r²SCAN predicts that Hf6GeSi [Pm-3] has a density of 12.40 g cm⁻³, a mean NN distance of 2.768 Å, an a of 5.393 Å and an average nearest-neighbor distance at the 12-coordinate Ge site of 3.018 Å. LDA gives ZrNbCN [Pmma] (+0.5% biaxial strain in the (001) plane) a calculated VBM–CBM gap of 0.0 eV. r²SCAN predicts that Cs2Li2NiPdSe4 [Pmm2] (remark: doubtful) has a mh* (harmonic average over directions) of 2.143 m_0. HSEsol gives Sr3MoS6 [C2/m] a calculated VBM–CBM gap of 0.5 eV. PBE0 predicts that CaSbO3 [R-3] has a calculated VBM–CBM gap of 3.3 eV. MACE-MPA-0 (machine-learned potential) gives Y2PtZnO6 [R-3] a K0 of 113 GPa. PET-OMat-S (machine-learned potential) gives Ni5Ag3 [Fmmm] a cell volume per atom of 13 Å^3/atom. OFR2 gives V4Fe5Ge [P4/mmm] a cell volume per atom of 12 Å^3/atom.